DFT results

crystal	space group	theory	shortest Ir–N distance [Å]	shortest Ca–N distance [Å]	shortest Sr–N distance [Å]
tetragonal Ir2CaSrN2	#115	r2SCAN	1.87	2.56	2.75